First-principles data

Calculations on the gas-phase DEA channel SnH(CH=CH2) + e⁻ → C₂H₃⁻ + SnH with CCSD(T)//ωB97X-D3(BJ) (remark: not checked against measurements) yield a thermochemical threshold energy at 0 K of 2.07 eV. Calculations on the RuBr(CO)3⁻ + CO channel of dissociative attachment to RuBr(CO)4 in the gas phase with r2SCAN-D4//ωB97X-D3(BJ) (remark: not checked against measurements) yield a thermochemical threshold energy at 0 K of -1.67 eV. With HSE06 on r2SCAN geometries, we obtain for an O atom (bonded to 2 Ga and 1 Zn; 3.58 Å from the defect) at an O vacancy (charge +2; the missing O was bonded to 3 In and 1 Ga; nearest metals In at 2.0 Å, In at 2.2 Å, Ga at 2.8 Å, In at 2.8 Å and In at 3.5 Å) in amorphous InGaZnO4 (cooled at 270 K/ps) (remark: such values missed their lab check; a learned potential made the glass; the structure isn't a minimum in HSE06; includes a lasting rearrangement of the glass) a quadrupole coupling C_Q of ¹⁷O of 4.60 MHz. Calculations on one Cr atom on free-standing graphene with a divacancy whose 4 rim atoms are replaced by O (where it lands, in a periodic sheet of 70 atoms) with r2SCAN+rVV10 yield a work function (on the atom's side) of 3.54 eV. With ωB97M-V//ωB97X-D3(BJ), we obtain for the gas-phase fragmentation of H2NO⁺ to H⁺ and neutral HNO (remark: not checked against measurements) a dissociation energy at 0 K of 7.05 eV. Calculations on the removal of one surface atom as PtO2(g) on O-covered Pt(111) at a coverage of 11.2 O atoms/nm², starting from the clean surface (cell area 0.80 nm²) with rev-vdW-DF2//r2SCAN+rVV10 (remark: not checked against measurements; a rebuilt layer, which a real surface needn't reach; an upper bound) yield a removal energy (at the easiest site found, with any ligands taken from the surface) of 2.94 eV. With HSE06 hybrid DFT, we obtain for L21 InAg2Sc (r²SCAN geometry) a mean Fermi velocity of 7.70 ×10⁵ m/s. Calculations on the Ni-rich antiphase boundary on (1 0 0) with displacement vector 1/2[1 -1 1] in CsCl-type NiAl with r2SCAN meta-GGA yield a radius of the largest interstitial hole, to the nearest nucleus of 1.61 Å. Calculations on SiFI* -> SiI* + F* on δ-Ni2Si(100) with Ni termination, in the b < a < c setting with r2SCAN+rVV10//rev-vdW-DF2 (remark: the same calculation in rev-vdW-DF2 missed its lab check; an adsorbate has partly split) yield an activation barrier from the adsorbed reactant of 1.39 eV. Calculations on a Cl atom (bonded to Mo) of intact adsorbed MoO2Cl2 on bare anatase-phase TiO2 (101) substrate (surface concentration Γ = 0.86 nm⁻²) with PBEsol ΔSCF on r2SCAN+rVV10 geometries (remark: its lab check passed, but had no case like this; partly dissociated, with a bond stretched by over 18%) yield a core-level Cl 2p3/2 binding energy (from the vacuum level of the adsorbate-free surface, calibrated to one measured line) of 204.39 eV. Calculations on an unsupported 1.11-nm-thick nanosheet with (0001) faces, made of hexagonal MoP (space group P-6m2) (7 atomic planes, Mo termination on each side, ordered H adsorption on the top surface at 5.5 atoms nm⁻², [1-100] transport at 300 K) with PBEsol on rescaled r2SCAN geometries (remark: not checked against measurements) yield a ballistic conductance per width (Fermi level shifted by -0.2 eV) of 10.0 G₀/nm, a ballistic conductance per width (Fermi level shifted by -0.1 eV) of 10.3 G₀/nm, a ballistic conductance per width (Fermi level shifted by +0.1 eV) of 9.21 G₀/nm and a ballistic conductance per width (Fermi level shifted by +0.2 eV) of 8.39 G₀/nm. With r2SCAN on r2SCAN+rVV10 geometries, we obtain for the reaction P-O + HF → P-F + H-O of one molecule with one P-O bond in B/P co-doped amorphous silica (3 B and 2 P per 14 Si, Si28B6P4O75 supercell) (at one 1.57 Å bond picked for a low transition state and for a low product, with the attacked P bonded to 4 O, and the leaving O to 1 P and 1 Si at an angle of 151° to the bond) (remark: barely checked against measurements; the glass is a bond-switching model; other bonds change too; probably about 0.2 eV too low, to judge by coupled cluster on molecules; the highest of 2 saddles; the H passes by way of another atom; a higher saddle may lie on the way) a transition-state energy (relative to the free gas and the empty glass) of 0.47 eV and an activation barrier (from the molecule's lowest state beside the bond) of 1.02 eV. Calculations on interstitial C in β-Si3N4 (space group P63/m) (charge +3, spin 1/2, about Cs symmetry, nucleus: N with 1 C at 1.43 Å and 3 Si at 1.86 to 1.89 Å, 1.43 Å from the atom with the most spin, mean of 2 alike) with HSE06 hybrid DFT yield an isotropic ¹⁴N hyperfine coupling a of 6.78 MHz, an axial ¹⁴N hyperfine coupling b (A∥ = a + 2b) of 3.28 MHz, a quadrupole coupling eQVzz/h of ¹⁴N of 2.32 MHz, a field-gradient asymmetry η of 0.33, a net spin on the atom (in its Voronoi cell) of 0.053 electrons and a net s spin on the atom (in its PAW sphere) of 0.002 electrons. With HSE06 hybrid DFT, we obtain for interstitial H near the interface of HfO2/SiO2 on Si0.75Ge0.25(001) strained to Si (0.7 Å into the amorphous SiO2 from interface 4, the lower (001) face of Si0.75Ge0.25 against SiO2, bonded to 1 O at charge +1, bonded to 1 Si at charge -1) (remark: one site in one model; one charge is only metastable; the defect moves or rebonds away from this site; its depth differs with its charge; this method missed its lab check; includes rebonding) a mass-weighted displacement ΔQ between the charge states (+1/0) of 4.5 amu^½ Å. With transition-state theory on rev-vdW-DF2//r2SCAN+rVV10 (no better than guessing on published processes), we obtain for the initial uptake of bis(ethylcyclopentadienyl)ruthenium after the inhibitor 3-hexyne (100 Pa; a full layer wherever it stays) on bare Ru(0001) versus amorphous Si3N4 with 4.3 NH2 and 4.3 NH per nm² (precursor pressure at the surface 10 Pa) (remark: this method missed its lab check on sticking probabilities; first steps on ideal surfaces, not a film's selectivity; one patch of a glass that a learned potential made; the slab has a lower form; this approach missed its lab check on selectivity; uptake on Ru(0001) is rough; uptake on Si3N4 is rough) a log10 of the uptake rate on Ru(0001) over that on Si3N4 (150 °C) of 4.5, a log10 of the uptake rate on Ru(0001) over that on Si3N4 (250 °C) of 3.6 and a log10 of the uptake rate on Ru(0001) over that on Si3N4 (350 °C) of 3.0. Calculations on single Mo atom on freestanding pristine monolayer ZrS2 in the 1T phase (at the energy maximum along the penetration reaction coordinate) with r2SCAN+rVV10 yield a distance from the sheet's mid-plane of 0.24 Å, a Bader charge of Mo of 0.56 e, a Hirshfeld moment of Mo of 0.10 μB, a net spin moment of 0 μB, a shortest Mo-S distance of 2.37 Å and a shortest Mo-Zr distance of 2.55 Å. With ωB97M-V//ωB97X-D3(BJ), we obtain for gaseous Rh(MeCp)(cod) (name: (1,5-cyclooctadiene)(methylcyclopentadienyl)rhodium) (remark: not checked against measurements; the ion is at best metastable) an adiabatic electron affinity of -0.30 eV and an anion vertical detachment energy of 0.24 eV. Calculations on an ordered alloy with carbon at a site fraction x = 1/32 on the silicon sublattice of Si (space group Fd-3m) (cell formula Si31C, SG I-43m, charge 0, tensile axis [111], other σij = 0) with RPBE (remark: not checked against measurements; earlier instabilities weren't tested) yield a change in the ideal tensile strength from the pure host's of -10.5 %. Calculations on adsorbed BN(C(CH3)(NCH3))(CH3) on the (0001) surface of cobalt with rev-vdW-DF2 yield a net Bader charge on the adsorbate of -0.07 e, a work function change on adsorption (one adsorbate per 0.85 nm²) of -1.88 eV and a highest harmonic wavenumber of the adsorbate of 3068 cm-1. With HISS, we obtain for one added water molecule (whole or as two hydroxyls) in amorphous In-Zn oxide (In:Zn = 1:3) (at a site beside a void where it rests at charge 0 as two hydroxyls, with O bonded to Zn at 1.96 Å, Zn at 2.08 Å, Zn at 2.48 Å, and O bonded to Zn at 2.07 Å, In at 2.16 Å, Zn at 2.37 Å, Fermi level at the conduction band minimum, against water vapour) (remark: a learned potential made the glass; not checked against measurements, and a related check on crystals missed; without dispersion; one site in one model) a formation energy (charge 0) of -1.09 eV. Calculations on a double Sc-for-Ga substitution, as a pair, at the (10-10)-plane 180° domain wall in wurtzite GaN (IDB* zigzag wall, q = 0, defect sites (0.333, 0.667, 0) and (-0.667, -0.333, 0) in the paraelectric reference cell, 99 Å² of wall per defect, wall kept planar as it moves) with r2SCAN on r2SCAN+rVV10 geometries (remark: not checked against measurements) yield a highest overall climb for the wall to pass the defect (easier direction) of 3.527 eV, a highest overall climb for the wall to pass the defect (harder direction) of 3.527 eV and a barrier for the same area of wall without the defect of 3.418 eV. With r2SCAN-D4//PBE0-D3(BJ), we obtain for the gas-phase reaction Zn(NMe2)2 + NH3 → Zn(NH2)(NMe2) + HNMe2 (remark: not checked against measurements) a reaction enthalpy at 298 K of -6.1 kJ/mol. With r2SCAN+rVV10, we obtain for one Co atom on substrate-free monolayer 1H-MoSe2 with a Mo-centred vacancy complex that includes all six Se neighbours, three from each face (relaxed adsorption geometry) a Bader charge of Co of 0.26 e, a Hirshfeld moment of Co of 2.10 μB, a net spin moment of 3 μB, a shortest Co-Se distance of 2.35 Å and a shortest Co-Mo distance of 2.43 Å. Calculations on a Cr substitutional on Ga in wurtzite GaN (space group P6_3mc) (charge 0, spin 3/2, about C1 symmetry, nucleus: Ga with 4 N at 1.95 Å, 3.2 Å from the atom with the most spin) with HSE06 hybrid DFT yield a quadrupole coupling eQVzz/h of ⁶⁹Ga of -1.71 MHz, a field-gradient asymmetry η of 0.51, a net spin on the atom (in its Voronoi cell) of 0.009 electrons, a net s spin on the atom (in its PAW sphere) of 0.004 electrons, a net p spin on the atom (in its PAW sphere) of 0.005 electrons and a net d spin on the atom (in its PAW sphere) of 0.001 electrons. Calculations on the dissociative attachment process e + MoCl(NH2) → Cl⁻ + Mo(NH2) in the gas phase with B2GP-PLYP-D3(BJ)//ωB97X-D3(BJ) (remark: not checked against measurements; a structure keeps a stray imaginary mode) yield a thermochemical threshold energy at 0 K of 0.99 eV. With HSE06 hybrid DFT, we obtain for a Fe substitutional on Si in α-quartz SiO2 (charge -1, spin 5/2, about C2 symmetry, nucleus: Fe with 4 O at 1.83 to 1.84 Å, part of the defect and with the most spin) a net spin on the atom (in its Voronoi cell) of 4.256 electrons, a net s spin on the atom (in its PAW sphere) of 0.012 electrons, a net p spin on the atom (in its PAW sphere) of 0.068 electrons and a net d spin on the atom (in its PAW sphere) of 4.121 electrons. With r2SCAN meta-GGA, we obtain for interstitial O at the coincidence interface of tetragonal MoSi2(110) with N-terminated TiN(111) (area per solute 0.71 nm², supercell with 4:9 surface cells, rotation angle 0.1°, in-plane strains in TiN of 0.9% and 0.6%) (remark: this method missed its lab check; an idealized interface, with no sites tried inside the TiN; the fracture surfaces are metastable) a Rice-Wang change in the work of separation per solute atom (negative if embrittling) (solute on the MoSi2 fracture surface) of -0.73 eV and a change in the work of separation per area (solute on the MoSi2 fracture surface) of -0.17 J/m². Calculations on gaseous Mo(O)EtCl (name: chloro(ethyl)oxomolybdenum) with ωB97M-V//ωB97X-D3(BJ) (remark: a ground state's spin is unsure) yield a Mo 4d share of the orbital emptied by vertical ionization of 78 %, a Mo 5s share of the orbital emptied by vertical ionization of 8 %, a C 2p share of the orbital emptied by vertical ionization of 5 % and a root-mean-square radius of the orbital emptied by vertical ionization of 1.4 Å. With ωB97M-V//PBE0-D3(BJ), we obtain for the gas-phase reaction Zn(iPr-amd)2 → Zn(iPr-amd) + iPr-amd (iPr-amd: N,N'-diisopropylacetamidinato) (remark: not checked against measurements) a bond dissociation enthalpy at 298 K of 377.7 kJ/mol, a Gibbs energy of reaction at 298 K and 1 bar of 313 kJ/mol, a Gibbs energy of reaction at 500 K and 1 bar of 266 kJ/mol and a Gibbs energy of reaction at 700 K and 1 bar of 218 kJ/mol. With r2SCAN + transition-state theory with a kT/h prefactor, we obtain for O vacancy near the amorphous HfO2/amorphous In2O3 interface (0.6 Å into the amorphous In2O3 from interface 1, total charge +2, reaction: H in the O vacancy + H on a nearby anion → the vacancy + H2) (remark: one path at one site in one model; not checked against measurements) a log10 of the zero-point-corrected reverse rate per second (at 125 °C) of 10.6 and a log10 of the zero-point-corrected reverse rate per second (at 400 °C) of 11.8. Calculations on the gas-phase reaction MoOF4 + HOSiH2OSiH2OH → Mo(OSiH2OSiH2OH)(OH)F4 (second reactant: a molecular model of a pair of neighbouring silanols; surface modeled: silica) with PW6B95-D3(BJ)//ωB97X-D3(BJ) (remark: not checked against measurements) yield a reaction enthalpy at 298 K of -7.6 kJ/mol. With scalar-relativistic PBE0, we obtain for an isolated pair of neutral Co and Br atoms (lowest electronic state found, classical scattering by the repulsive part of the potential, by centre-of-mass energy) (remark: not checked against measurements) a momentum-transfer cross section (at 100 eV) of 3.68 Å², a momentum-transfer cross section (at 300 eV) of 2.33 Å², a momentum-transfer cross section (at 1000 eV) of 1.28 Å² and a momentum-transfer cross section (at 3000 eV) of 0.647 Å².